Q: What does HSE06 give for self-trapped holes (a peroxide at charge +2) in amorphous In-Ga-Zn oxide (In:Ga:Zn = 4:2:3) (Fermi level at E<sub>C</sub>, referenced to the pristine film) (remark: a learned potential made the glass; not checked against measurements, and a related check on crystals missed)?
A: The standard deviation of the site-resolved formation energy at the valence band maximum (q = +2) is 0.34 eV.